We ran r²SCAN on an O atom (bonded to 2 Ga and 2 Zn; 3.97 Å from the defect) at an O vacancy holding two H (charge +2; as one H on metal and a hydroxyl; the missing O was bonded to 2 In, 1 Ga and 1 Zn; nearest metals Ga at 1.7 Å, Zn at 2.0 Å, In at 2.6 Å, In at 2.9 Å and Ga at 3.1 Å) in low-density amorphous InGaZnO$_{4}$ (5.53 g/cm³) (remark: such values missed their lab check; a learned potential made the glass) and found that its ¹⁷O NMR quadrupolar coupling parameter C_Q is 3.85 MHz and its EFG asymmetry parameter η is 0.73.
When an O atom (bonded to 2 Ga and 1 Zn at 1.84 to 1.87 Å) in amorphous In-Ga-Zn oxide (In:Ga:Zn = 2:3:1) (defect-free, quenched sample 2) is calculated with r2SCAN with semicore states (remark: such values missed their lab check; a learned potential made the glass), the ¹⁷O NMR quadrupolar coupling parameter C_Q is 5.59 MHz.
We ran HSE06 on r2SCAN geometries on an O atom (bonded to 2 In, 1 Ga and 1 Zn; 3.46 Å from the defect) at an O vacancy (charge +2; the missing O was bonded to 1 In, 1 Ga and 1 Zn; nearest metals Ga at 2.1 Å, Zn at 2.1 Å, In at 2.3 Å, In at 3.7 Å and In at 3.8 Å) in a-In–Ga–Zn–O with cation ratio In:Ga:Zn = 2:1:1 (remark: such values missed their lab check; a learned potential made the glass) and found that its ¹⁷O NMR quadrupolar coupling parameter C_Q is 1.79 MHz.
When an O atom (bonded to 1 Ga and 3 Zn; 3.60 Å from the defect) at interstitial H (charge -1; as a hydroxyl; nearest metals Zn at 2.5 Å, Zn at 2.5 Å, Zn at 2.6 Å, Zn at 2.6 Å and Zn at 3.1 Å) in amorphous Ga-Zn mixed oxide with a molar Ga-to-Zn ratio of 1:5 is calculated with LAK on r2SCAN geometries (remark: such values missed their lab check; a learned potential made the glass; metals trap two of the electrons, and in HSE06 such forms are almost never as stable as charge +1; includes a lasting rearrangement of the glass), the ¹⁷O NMR quadrupolar coupling parameter C_Q is -2.58 MHz.
When an O atom (bonded to 1 In and 2 Ga; to 2 In and 2 Ga without the defect; 3.02 Å from the defect) at an O vacancy holding one H (charge +1; as H on metal; the missing O was bonded to 2 In and 1 Ga; nearest metals Ga at 1.7 Å, In at 2.2 Å, In at 2.3 Å, Zn at 2.7 Å and Zn at 3.5 Å) in a-In–Ga–Zn–O with cation ratio In:Ga:Zn = 4:2:3 is calculated with HSE06 on r2SCAN geometries (remark: such values missed their lab check; a learned potential made the glass), the ¹⁷O NMR quadrupolar coupling parameter C_Q is 6.34 MHz.
When an O atom (bonded to 3 In and 1 Zn; 3.88 Å from the defect) at interstitial H (charge +1; as a hydroxyl; nearest metals Ga at 2.4 Å, Zn at 2.6 Å, In at 2.6 Å, Ga at 3.1 Å and Ga at 3.5 Å) in a-In–Ga–Zn–O with cation ratio In:Ga:Zn = 1:1:4 is calculated with r²SCAN (remark: such values missed their lab check; a learned potential made the glass), the ¹⁷O NMR quadrupolar coupling parameter C_Q is 2.65 MHz and the EFG asymmetry parameter η is 0.79.
When an O atom (bonded to 4 In; 3.71 Å from the defect) at interstitial H (charge +1; as a hydroxyl; nearest metals In at 2.4 Å, In at 2.8 Å, Zn at 2.8 Å, In at 2.8 Å and In at 2.9 Å) in a-In–Ga–Zn–O with cation ratio In:Ga:Zn = 3:1:1 is calculated with r²SCAN (remark: such values missed their lab check; a learned potential made the glass), the ¹⁷O NMR quadrupolar coupling parameter C_Q is 2.83 MHz and the EFG asymmetry parameter η is 0.71.
When an O atom (bonded to 1 In, 1 Ga and 3 Zn at 2.01 to 2.31 Å) in a-In–Ga–Zn–O with cation ratio In:Ga:Zn = 1:3:2 (defect-free quenched configuration #3) is calculated with r²SCAN (remark: such values missed their lab check; a learned potential made the glass), the ¹⁷O NMR quadrupolar coupling parameter C_Q is 1.69 MHz and the EFG asymmetry parameter η is 0.55.